Calculated properties

- CaRhFeP2 (I-4m2): HSE06 calculated band gap 0.00 eV
- AsTe2 (C2/m): M06-SX calculated band gap 0.61 eV
- Ru4Ni5Pt (Amm2), lattice fixed to that of Co4Ni5Pt: r²SCAN calculated band gap 0.00 eV
- C3H12AlN (R3m): rVV10 calculated band gap 5.27 eV
- GaAl2Sb3 (P3m1): GW (G₀W₀@PBE) calculated band gap 1.05 eV
- CaIrNi (Imma): r²SCAN calculated band gap 0.00 eV
- AlBSb2 (R3m), (10-10)-plane biaxial strain: +2.25%: BLYP calculated band gap 0.00 eV
- Ta3W2Co (Cmmm): BEEF-vdW calculated band gap 0.00 eV